Simulation summary

Within HSE, Mn at the Si position in β-trisilicon tetranitride (space group P6_3/m) (charge +1, spin 1, about Cs symmetry, nucleus: N with 2 Si at 1.75 to 1.76 Å and 1 Mn at 1.78 Å, 1.78 Å from the atom with the most spin, mean of 2 alike) is found to have an isotropic part of the nitrogen-14 hyperfine tensor of -2.66 MHz, an axial part b of the ¹⁴N hyperfine interaction (A∥ = a_iso + 2b) of 2.10 MHz, a ¹⁴N quadrupole coupling constant e²qQ/h of -1.95 MHz, an asymmetry parameter η of 0.69, a spin-up minus spin-down electron count in the atom's Voronoi cell of 0.025 electrons and a local s-channel spin population (PAW-sphere projection) of -0.002 electrons.